Crystal; Space group; Method; Result
ScAuIn; P63/mmc; DFT (r2SCAN); states at Fermi level with spin-orbit coupling 0.45 per eV per atom
monoclinic Y2PtAl; P21/m, monoclinic; DFT (r2SCAN); "states at Fermi level with spin-orbit coupling 0.65 per eV per atom; cohesive energy with spin-orbit coupling 5.12 eV/atom"
CaMgPt2P2; Pmc21; DFT (r2SCAN); "states at Fermi level with spin-orbit coupling 0.17 per eV per atom; cohesive energy with spin-orbit coupling 4.54 eV/atom"
Y3Pt3In2Sn; Amm2; DFT (r2SCAN); states at Fermi level with spin-orbit coupling 0.47 per eV per atom